{"compound": "monoclinic CuGa2Si4O12", "space_group": "C2", "method": "r2SCAN+U+rVV10", "remark": "the magnetic order is undecided", "maximum atomic magnetic moment μ_max [Bohr magnetons]": 0.69, "volume magnetization μ_0M [T]": 0.05, "min(E_non-FM) − E_FM [meV per magnetic atom]": 0.0}